* uncovered (111) face of iridium, surface Ir atom (bonded to 9 Ir, and to C and Al of the adsorbate; 0.2 Å above the adsorbate-free surface's top heavy atom; one of 2 alike) beside intact adsorbed AlEt3, surface coverage 0.98 nm⁻²: PBEsol ΔSCF on r2SCAN+rVV10 geometries (remark: its lab check passed, but had no case like this; partly dissociated, with a bond stretched by over 18%) core-level Ir 4f7/2 binding energy (from the Fermi level, calibrated to one measured line) 60.56 eV, core-level Ir 4f7/2 binding-energy shift (relative to the substrate's own line) -0.25 eV
* NiSi [Pnma], Ga on Ni's site, rich limits set by the pure elements or spontaneous vacancies, ignoring other compounds: PBEsol on r2SCAN geometries (remark: not checked against measurements) solution energy (Ni-rich, Ga from bulk Ga) 2.67 eV, solution energy (Si-rich, Ga from bulk Ga) 1.49 eV
* β-Si3N4(0001) with 6.0 NH2 and 6.0 NH per nm², after replacing 2.0 NH2 per nm² by Br, 1.50 nm² cell: HSE06//r2SCAN+rVV10 highest occupied level of the slab's upper half (relative to vacuum) -5.87 eV, lowest unoccupied level of the slab's upper half (relative to vacuum) -0.81 eV
* SiH2F2* dissociation to SiH2F* + F* on Si-terminated PtSi(011) (cell axes ordered b < a < c): harmonic transition-state theory on rev-vdW-DF2 (remark: this method missed its lab check on barriers) log10 of the forward rate constant in s⁻¹ (200 °C) 4.7, log10 of the forward rate constant in s⁻¹ (300 °C) 5.9, log10 of the forward rate constant in s⁻¹ (400 °C) 6.7, log10 of the backward rate constant in s⁻¹ (300 °C, per site at unit coverages) -2.7, log10 of the reaction probability per collision from the gas (300 °C) -7.4
* gas-phase GeH2(OH)⁺ production via e⁻ + GeH2(OH)2 → GeH2(OH)⁺ + OH + 2e⁻: PBE0-D3(BJ)//ωB97X-D3(BJ) (remark: not checked against measurements) thermochemical threshold energy at 0 K 11.85 eV
* the reaction dmap* + H2O* → Hdmap* + OH* on Cu(111), Hdmap: 1-dimethylamino-2-propanol, dmap: 1-dimethylamino-2-propoxide: RPBE//rev-vdW-DF2 (remark: not checked against measurements) reaction energy (each species adsorbed separately) 0.20 eV
* homogeneous gas-phase silylation step TiF4 + SiH4 → Ti(SiH3)F3 + HF: r2SCAN-D4//ωB97X-D3(BJ) (remark: not checked against measurements; the saddle lies below the separated products) activation enthalpy at 298 K (from separated reactants, singlet path) 190.8 kJ/mol
* antipolar orthorhombic (Pbca) ZrO2 doped with 6.25 cat.% Be, charge-compensated by oxygen vacancies on 3.12% of the O sites, relaxed lattice parameters and positions (zero stress), one Zr30Be2O62 SQS, no configurational averaging: r2SCAN+rVV10 (remark: not checked against measurements) calculated band gap (counting any defect levels) 4.11 eV
* SiH(NMe2)3 adsorbed on 4H-SiC(0001), with one OH on each top Si atom, molecularly adsorbed at 1.02 per nm²: r2SCAN+rVV10 (remark: an idealized termination) deformation energy of the surface 0.01 eV, deformation energy of the adsorbate 0.04 eV, interaction energy of the deformed adsorbate and surface -0.66 eV, nonlocal dispersion term of the adsorption energy -0.48 eV
* bare W(110), H2O adsorbed on a full inhibitor layer of benzaldehyde (bound by benzaldehyde → C7H5O* + ½ H2; 2.0 per nm²), 1.48 nm² cell: rev-vdW-DF2//r2SCAN+rVV10 (remark: r2SCAN+rVV10 missed its lab check on layers' densities and losses; includes a rearrangement of the surface) molecular adsorption energy (negative if bound) -0.35 eV
* hydrolysis of the Si–H bond of the silicon cluster model SiH(SiH3)2-H in water, associative mechanism, in pure water, 4 extra water molecules treated explicitly: ωB97M-V/C-PCM//B3LYP-D4 (remark: this method missed its lab check; in ωB97M-V/SMD it lies below a neighboring minimum, so is no barrier from that side) Gibbs energy of the first transition state relative to the separated reactants (Si-O forms and 2 H transfers, 25 °C) 125.1 kJ/mol
* cleavage of the Ge–O bond by H3PO4 in water for the GeCl(OH)2-OGeH3 cluster model of GeO2, explicit solvation by 3 further H2O, 1 mol dm⁻³ etchant, by an associative mechanism: LC-ωPBE-D3(BJ)/SMD//B3LYP-D4 (remark: this method missed its lab check) Gibbs energy of the reactant complex relative to the separated reactants (25 °C) 15.8 kJ/mol, Gibbs energy of the first transition state relative to the separated reactants (Ge-O forms, 25 °C) 25.5 kJ/mol, Gibbs energy of the first intermediate relative to the separated reactants (adduct, 25 °C) 11.2 kJ/mol, Gibbs energy of the second transition state relative to the separated reactants (H transfer, 25 °C) 21.2 kJ/mol, Gibbs energy of the second intermediate relative to the separated reactants (adduct, 25 °C) 20.4 kJ/mol, Gibbs energy of the product complex relative to the separated reactants (25 °C) 41.2 kJ/mol